DFT results

harmonic transition-state theory on r2SCAN+rVV10//rev-vdW-DF2 gives HCOOH* dissociating to HCO* + OH* on Mo(321) carrying 1.2 preadsorbed ethylbenzene per square nanometre (1.67 nm² cell, PhEt: ethylbenzene) (remark: the same calculation in rev-vdW-DF2 missed its lab check on clean surfaces' barriers; any barrier to entering the layer is left out) a log10 of the reaction probability per collision from the gas (300 °C, if the layer doesn't block it) of 0.0.

harmonic transition-state theory on r2SCAN+rVV10//rev-vdW-DF2 predicts that the reaction BH3* → BH2* + H* on Ru(10-15) precovered with 1.8 acac per nm² (1.69 nm² cell, acac: acetylacetonate) (remark: the same calculation in rev-vdW-DF2 missed its lab check on clean surfaces' barriers; the barrier may be too high, as the path starts above the reactants' lowest state; any barrier to entering the layer is left out) has a log10 of the reaction probability per collision from the gas (300 °C, if the layer doesn't block it) of 0.0.